Computed values

Q: What does PET-OMAD-S (machine-learned potential) give for Al₃As₂B₃Sb₄ (space group P3m1, No. 156)?
A: The Hill-averaged shear modulus G_H is 32.55 GPa, the polycrystalline Young's modulus (Hill) is 84.90 GPa, the elastic modulus C11 is 112.2 GPa, the elastic modulus C12 is 45.29 GPa, the elastic modulus C13 is 43.70 GPa and the elastic modulus C33 is 169.5 GPa.

Q: What does PET-OMat-S (machine-learned potential) give for BeCd₂HgMg₂S₆ (space group Pm, No. 6)?
A: The Hill-averaged shear modulus G_H is 19.91 GPa, the polycrystalline Young's modulus (Hill) is 53.47 GPa, the VRH Poisson's ratio is 0.343, the polycrystalline P-wave velocity is 4.525 km/s, the isotropic aggregate V_S is 2.212 km/s and the elastic Debye temperature θ_D is 260.2 K.

Task: estimate the DFT (PBEsol) result for LiZrRhPb (space group F-43m).
Answer: Hill-averaged shear modulus G_H 58.42 GPa, polycrystalline Young's modulus (Hill) 151.9 GPa, elastic modulus C11 178.3 GPa, elastic modulus C12 101.2 GPa and elastic modulus C44 77.19 GPa

Q: What does DFT (PBEsol) give for NaScAg2Cl6 (space group R3) (at 6 GPa)?
A: The Hill-averaged shear modulus G_H is 8.04 GPa, the polycrystalline Young's modulus (Hill) is 23.11 GPa, the elastic modulus C11 is 80.41 GPa, the elastic modulus C12 is 62.78 GPa and the elastic modulus C13 is 58.18 GPa.

Q: What does PET-OMat-S (machine-learned potential) give for Cr₅Ti₃ (space group Im3̄m, No. 229)?
A: The Hill-averaged shear modulus G_H is 32.68 GPa, the polycrystalline Young's modulus (Hill) is 88.70 GPa, the elastic modulus C11 is 183.0 GPa, the elastic modulus C12 is 63.60 GPa, the elastic modulus C44 is 21.32 GPa and the VRH Poisson's ratio is 0.357.

Q: What does DFT (PBEsol) give for ORb₂ (space group Fm3̄m, No. 225) (same cell size and shape as K₂O)?
A: The Hill-averaged shear modulus G_H is 17.48 GPa, the polycrystalline Young's modulus (Hill) is 47.58 GPa, the elastic modulus C11 is 106.8 GPa, the elastic modulus C12 is 32.12 GPa and the elastic modulus C44 is 9.93 GPa.

Q: What does PET-OMat-S (machine-learned potential) give for Be₄Mg₂Se₃Te₃ (space group P3m1, No. 156)?
A: The Hill-averaged shear modulus G_H is 25.79 GPa, the polycrystalline Young's modulus (Hill) is 66.26 GPa, the elastic modulus C11 is 87.95 GPa, the elastic modulus C12 is 31.36 GPa, the elastic modulus C13 is 26.87 GPa and the elastic modulus C33 is 118.6 GPa.

Q: What does SevenNet-0 (machine-learned potential) give for Li2SnTe3 (space group Cm) (Cm order)?
A: The Hill-averaged shear modulus G_H is 5.86 GPa, the polycrystalline Young's modulus (Hill) is 15.88 GPa, the frequency of the highest optical mode at Γ in the computed cell is 295.8 cm⁻¹, the ΔE relative to the Imm2 configuration is 40.72 meV per atom, the VRH Poisson's ratio is 0.356 and the polycrystalline P-wave velocity is 2.449 km/s.

Task: estimate the PET-OMAD-S (machine-learned potential) result for ordered Mg₀.₈Zn₀.₂S (space group R3m, No. 160).
Answer: Hill-averaged shear modulus G_H 19.30 GPa, polycrystalline Young's modulus (Hill) 52.19 GPa, elastic modulus C11 90.90 GPa, elastic modulus C12 45.08 GPa, elastic modulus C13 39.86 GPa and elastic modulus C33 99.43 GPa

Q: What does Stillinger-Weber (force field) give for ordered Cd₀.₆₂₅Hg₀.₃₇₅S (space group P3m1, No. 156)?
A: The Hill-averaged shear modulus G_H is 34.27 GPa, the polycrystalline Young's modulus (Hill) is 87.20 GPa, the elastic modulus C11 is 112.0 GPa, the elastic modulus C12 is 41.17 GPa, the elastic modulus C13 is 37.65 GPa and the elastic modulus C33 is 117.2 GPa.

Q: What does PET-OMat-S (machine-learned potential) give for C₂NiSc (space group P4/nmm, No. 129)?
A: The Hill-averaged shear modulus G_H is 87.22 GPa, the polycrystalline Young's modulus (Hill) is 225.5 GPa, the elastic modulus C11 is 293.2 GPa, the elastic modulus C12 is 113.1 GPa, the elastic modulus C13 is 110.2 GPa and the elastic modulus C33 is 389.2 GPa.

Q: What does MACE-MPA-0 (machine-learned potential) give for Ti5Al6 (space group Cmmm)?
A: The Hill-averaged shear modulus G_H is 65.09 GPa, the polycrystalline Young's modulus (Hill) is 167.0 GPa, the VRH Poisson's ratio is 0.283, the polycrystalline P-wave velocity is 7.552 km/s, the isotropic aggregate V_S is 4.157 km/s and the elastic Debye temperature θ_D is 546.5 K.

Q: What does DFT-LDA give for Au₃V (space group Pm3̄m, No. 221) (same cell size and shape as VPt₃) (remark: doubtful)?
A: The Hill-averaged shear modulus G_H is 30.50 GPa, the polycrystalline Young's modulus (Hill) is 88.84 GPa, the elastic modulus C11 is 350.1 GPa, the VRH Poisson's ratio is 0.456, the polycrystalline P-wave velocity is 4.506 km/s and the isotropic aggregate V_S is 1.278 km/s.

Q: What does WC give for AgF₃K₂ (space group P3̄m1, No. 164)?
A: The Hill-averaged shear modulus G_H is 12.01 GPa, the polycrystalline Young's modulus (Hill) is 33.00 GPa, the elastic modulus C11 is 60.52 GPa, the elastic modulus C12 is 38.46 GPa and the elastic modulus C13 is 35.28 GPa.

Q: What does PET-OMat-S (machine-learned potential) give for Ag₂Cu₂Pt₃ (space group C2/m, No. 12)?
A: The Hill-averaged shear modulus G_H is 42.49 GPa, the polycrystalline Young's modulus (Hill) is 117.1 GPa, the VRH Poisson's ratio is 0.378, the polycrystalline P-wave velocity is 3.854 km/s, the isotropic aggregate V_S is 1.710 km/s and the elastic Debye temperature θ_D is 232.2 K.

Q: What does SevenNet-l3i5 (machine-learned potential) give for Ir3Au5 (space group P4/mmm)?
A: The Hill-averaged shear modulus G_H is 28.76 GPa, the polycrystalline Young's modulus (Hill) is 82.54 GPa, the elastic modulus C11 is 299.3 GPa, the elastic modulus C12 is 159.8 GPa, the elastic modulus C13 is 191.4 GPa and the elastic modulus C33 is 231.2 GPa.

Q: What does MACE-MPA-0 (machine-learned potential) give for Cd₄O₅Sr (space group C2/m, No. 12)?
A: The Hill-averaged shear modulus G_H is 40.63 GPa, the polycrystalline Young's modulus (Hill) is 108.1 GPa, the VRH Poisson's ratio is 0.330, the polycrystalline P-wave velocity is 4.737 km/s, the isotropic aggregate V_S is 2.384 km/s and the elastic Debye temperature θ_D is 327.6 K.

Task: estimate the DFT (PBEsol) result for In5N3As2 (space group C2).
Answer: Hill-averaged shear modulus G_H 36.92 GPa, polycrystalline Young's modulus (Hill) 97.74 GPa, VRH Poisson's ratio 0.324, Vickers hardness (empirical model) 5.575 GPa, polycrystalline P-wave velocity 4.672 km/s and isotropic aggregate V_S 2.386 km/s

Task: estimate the MACE-MPA-0 (machine-learned potential) result for FeGe₂Sc₂Zn₄ (space group I4/mmm, No. 139).
Answer: Hill-averaged shear modulus G_H 40.94 GPa, polycrystalline Young's modulus (Hill) 106.9 GPa, elastic modulus C11 136.3 GPa, elastic modulus C12 63.39 GPa, elastic modulus C13 71.16 GPa and elastic modulus C33 140.3 GPa

Q: What does DFT-LDA give for Br₂Pt (space group Pa3̄, No. 205) (remark: doubtful: the cell is unstable against strain in DFT)?
A: The Hill-averaged shear modulus G_H is 12.70 GPa, the polycrystalline Young's modulus (Hill) is 36.61 GPa, the elastic modulus C11 is 113.7 GPa, the elastic modulus C12 is 98.12 GPa, the elastic modulus C44 is 17.65 GPa and the VRH Poisson's ratio is 0.441.

Task: estimate the PET-OMat-S (machine-learned potential) result for GaVO4 (space group Cmmm).
Answer: Hill-averaged shear modulus G_H 100.2 GPa, polycrystalline Young's modulus (Hill) 251.9 GPa, VRH Poisson's ratio 0.258, polycrystalline P-wave velocity 7.876 km/s, isotropic aggregate V_S 4.499 km/s and elastic Debye temperature θ_D 683.4 K

Task: estimate the SevenNet-l3i5 (machine-learned potential) result for Cu₂RuTa (space group Pmmn, No. 59).
Answer: Hill-averaged shear modulus G_H 46.83 GPa, polycrystalline Young's modulus (Hill) 130.0 GPa, VRH Poisson's ratio 0.388, polycrystalline P-wave velocity 4.573 km/s, isotropic aggregate V_S 1.955 km/s and elastic Debye temperature θ_D 273.8 K

Q: What does PET-OMat-S (machine-learned potential) give for AgNi₃ (space group Pm3̄m, No. 221)?
A: The Hill-averaged shear modulus G_H is 66.87 GPa, the polycrystalline Young's modulus (Hill) is 176.8 GPa, the elastic modulus C11 is 217.2 GPa, the elastic modulus C12 is 140.3 GPa, the elastic modulus C44 is 96.80 GPa and the VRH Poisson's ratio is 0.322.

Q: What does PET-OMAD-S (machine-learned potential) give for BiInPd₃Sn (space group R3, No. 146)?
A: The Hill-averaged shear modulus G_H is 12.92 GPa, the polycrystalline Young's modulus (Hill) is 37.14 GPa, the elastic modulus C11 is 99.14 GPa, the elastic modulus C12 is 90.59 GPa, the elastic modulus C13 is 105.6 GPa and the elastic modulus C33 is 157.8 GPa.

Task: estimate the SevenNet-0 (machine-learned potential) result for Cr₂PtRu (space group Pmmm, No. 47).
Answer: Hill-averaged shear modulus G_H 54.74 GPa, polycrystalline Young's modulus (Hill) 153.0 GPa, frequency of the highest optical mode at Γ in the computed cell 232.4 cm⁻¹, VRH Poisson's ratio 0.398, polycrystalline P-wave velocity 5.101 km/s and isotropic aggregate V_S 2.103 km/s

Q: What does PET-MAD-S 1.6 (machine-learned potential) give for Hf₃Pd₂Sn₃ (space group P6̄2m, No. 189)?
A: The Hill-averaged shear modulus G_H is 52.23 GPa, the polycrystalline Young's modulus (Hill) is 135.6 GPa, the elastic modulus C11 is 182.4 GPa, the elastic modulus C12 is 68.02 GPa, the elastic modulus C13 is 85.78 GPa and the elastic modulus C33 is 165.0 GPa.

Q: What does PET-OMat-S (machine-learned potential) give for FeSi₂Ti₂ (space group P4/mbm, No. 127)?
A: The Hill-averaged shear modulus G_H is 88.27 GPa, the polycrystalline Young's modulus (Hill) is 221.5 GPa, the elastic modulus C11 is 230.7 GPa, the elastic modulus C12 is 91.35 GPa, the elastic modulus C13 is 127.0 GPa and the elastic modulus C33 is 201.3 GPa.

Task: estimate the PET-OMAD-S (machine-learned potential) result for Sc3Cu2Li (space group P4/mmm).
Answer: Hill-averaged shear modulus G_H 29.17 GPa, polycrystalline Young's modulus (Hill) 74.18 GPa, elastic modulus C11 95.28 GPa, elastic modulus C12 51.56 GPa, elastic modulus C13 40.58 GPa and elastic modulus C33 56.39 GPa

Task: estimate the PET-OMat-S (machine-learned potential) result for LaCu2Ga2 (space group P4/nmm) (on the lattice of LaIr2Ga2).
Answer: Hill-averaged shear modulus G_H 21.11 GPa, polycrystalline Young's modulus (Hill) 57.56 GPa, elastic modulus C11 119.5 GPa, elastic modulus C12 34.52 GPa, elastic modulus C13 59.75 GPa and elastic modulus C33 86.02 GPa

Task: estimate the PET-OMat-S+D3(BJ) (machine-learned potential) result for PbPtTi (space group F4̄3m, No. 216).
Answer: Hill-averaged shear modulus G_H 39.01 GPa, polycrystalline Young's modulus (Hill) 107.0 GPa, elastic modulus C11 181.8 GPa, elastic modulus C12 117.5 GPa, elastic modulus C44 44.36 GPa and VRH Poisson's ratio 0.372

Task: estimate the PET-MAD-S 1.6 (machine-learned potential) result for Ge₅S₂SeTe₂ (space group R3̄m, No. 166).
Answer: Hill-averaged shear modulus G_H 35.42 GPa, polycrystalline Young's modulus (Hill) 88.10 GPa, elastic modulus C11 101.8 GPa, elastic modulus C12 33.88 GPa, elastic modulus C13 39.70 GPa and elastic modulus C33 85.96 GPa

Task: estimate the SevenNet-0 (machine-learned potential) result for NaCl-type NpP.
Answer: Hill-averaged shear modulus G_H 37.80 GPa, polycrystalline Young's modulus (Hill) 96.37 GPa, elastic modulus C11 170.5 GPa, elastic modulus C12 21.77 GPa, elastic modulus C44 23.16 GPa and VRH Poisson's ratio 0.275